Computed values

We ran r²SCAN on NbW8 (space group I4/mmm, #139) and found that its per-atom electron population of the occupied Nb(4d) states is 4.3, its normalized first moment of the occupied Nb 4d projected density of states about EF is -2.69 eV, its per-atom electron population of the occupied W(5d) states is 4.9 and its normalized first moment of the occupied W 5d projected density of states about EF is -3.02 eV. We ran r²SCAN on Sc3MnRh4 (space group R-3m, #166) and found that its saturation magnetization is 0.42 T and its spin polarization ratio at the Fermi level is 23 %.